{"formula": "orthorhombic ZrTa3C4", "sg": "Pmmm", "xc": "WC", "remark": "doubtful: it includes the strain energy of another functional's geometry", "ΔEf [eV/atom]": -0.76}
{"formula": "rhombohedral TaWMoC2", "sg": "R3m", "xc": "PET-MAD-S 1.6 (machine-learned potential)", "ΔEf [eV/atom]": -0.20}
{"formula": "CaSr2Bi2", "sg": "P-3m1", "xc": "PET-OMAD-S (machine-learned potential)", "ΔEf [eV/atom]": -0.88}
{"formula": "tetragonal GeSnC2", "sg": "P-4m2", "xc": "GGA-PBEsol", "ΔEf [eV/atom]": 0.62}
{"formula": "HfZrCN", "sg": "P3m1", "xc": "GGA-PBEsol", "ΔEf [eV/atom]": -1.30}
{"formula": "AuAg2In", "sg": "P3m1", "xc": "r²SCAN", "ΔEf [eV/atom]": -0.01}
{"formula": "tetragonal TiSnC2", "sg": "P-4m2", "xc": "GGA-PBEsol", "ΔEf [eV/atom]": 0.38}
{"formula": "tetragonal VGeSi", "sg": "P4/nmm", "xc": "GGA-PBEsol", "ΔEf [eV/atom]": -0.36}
{"formula": "tetragonal palladium monosulfide", "sg": "P42/mmc", "xc": "LDA", "ΔEf [eV/atom]": -0.48, "lab value": "PdS (P42/m): formation enthalpy = -75 kJ/mol, or -0.389 eV/atom"}
{"formula": "SrCd2Si2", "sg": "I4/mmm", "xc": "optB88-vdW", "remark": "doubtful: it includes the strain energy of another functional's geometry", "ΔEf [eV/atom]": -0.18}
{"formula": "tetragonal Ti2CuAl", "sg": "P4/mmm", "xc": "GGA-PBEsol", "ΔEf [eV/atom]": -0.25}
{"formula": "trigonal HgAl2C2", "sg": "P-3m1", "xc": "r²SCAN", "ΔEf [eV/atom]": 0.40}
{"formula": "rhombohedral InGaNAs", "sg": "R3m", "xc": "PET-OMat-S (machine-learned potential)", "ΔEf [eV/atom]": 0.18}
{"formula": "cubic LiCu2Si", "sg": "Fm-3m", "xc": "r²SCAN", "remark": "doubtful: it includes the strain energy of another functional's geometry", "ΔEf [eV/atom]": -0.21}
{"formula": "IrS2", "sg": "P42/mnm", "xc": "SevenNet-0 (machine-learned potential)", "ΔEf [eV/atom]": -0.32, "lab value": "IrS2 (Pnma): formation enthalpy = -138 kJ/mol"}
{"formula": "ZrIn3N4", "sg": "Pm-3m", "xc": "GGA-PBE", "ΔEf [eV/atom]": -0.06}
{"formula": "tetragonal potassium acid fluoride", "xc": "PET-MAD-S 1.6 (machine-learned potential)", "ΔEf [eV/atom]": -2.44, "lab value": "formation enthalpy = -931.23 kJ/mol, or -2.4129 eV/atom (α, single crystal, 298.15 K, decomposition calorimetry)"}
{"formula": "ZrVB2", "sg": "P4/mmm", "xc": "GGA-PBE", "ΔEf [eV/atom]": -0.25}
{"formula": "hexagonal chromium disilicide", "xc": "SevenNet-l3i5 (machine-learned potential)", "ΔEf [eV/atom]": -0.39, "lab value": "formation enthalpy = -24 kcal/mol (C40)"}
{"formula": "cubic lanthanum hexaboride", "sg": "Pm-3m", "xc": "GGA-PBE", "ΔEf [eV/atom]": -0.56, "lab value": "formation enthalpy = -400.4 kJ/mol (298 K, solution calorimetry in Pt)"}
{"formula": "NaCl-type cadmium(II) selenide", "xc": "vdW-DF-C09", "ΔEf [eV/atom]": -0.52, "lab value": "CdSe (α (hexagonal), P63mc): formation enthalpy = -136 kJ/mol (298 K)"}
{"formula": "tetragonal GaAl2AsSb2", "sg": "I-4m2", "xc": "PET-OMAD-S+D3(BJ) (machine-learned potential)", "ΔEf [eV/atom]": -0.13}
{"formula": "tetragonal Pt2CuAl", "sg": "P4/mmm", "xc": "GGA-PBEsol", "ΔEf [eV/atom]": -0.72}
{"formula": "trigonal AlBPSb", "sg": "P3m1", "xc": "GGA-PBEsol", "ΔEf [eV/atom]": -0.05}
{"formula": "tetragonal Ga2AlNAs2", "sg": "I-4m2", "xc": "GGA-PBEsol", "ΔEf [eV/atom]": -0.20}
{"formula": "half-Heusler LiCdAs", "xc": "PET-OMat-S (machine-learned potential)", "ΔEf [eV/atom]": -0.48}
{"formula": "cubic Li4HCl3", "sg": "Pm-3m", "xc": "PBE+D3(BJ)", "remark": "doubtful: it includes the strain energy of another functional's geometry", "ΔEf [eV/atom]": -1.55}
{"formula": "hexagonal ZrWSi2", "sg": "P-6m2", "xc": "r2SCAN+rVV10", "ΔEf [eV/atom]": -0.21}
{"formula": "rock-salt BaTe", "sg": "Fm-3m", "xc": "PBE+D3(BJ)", "ΔEf [eV/atom]": -1.79, "lab value": "formation enthalpy = -269.6 kJ/mol"}
{"formula": "trigonal Pd2AuCuSn", "sg": "P3m1", "xc": "r²SCAN", "ΔEf [eV/atom]": -0.13}
{"formula": "HfSiC2", "sg": "P3m1", "xc": "rSCAN", "ΔEf [eV/atom]": -0.20}
{"formula": "WIr2Cu", "sg": "P4/mmm", "xc": "PET-MAD-S 1.6 (machine-learned potential)", "ΔEf [eV/atom]": -0.14}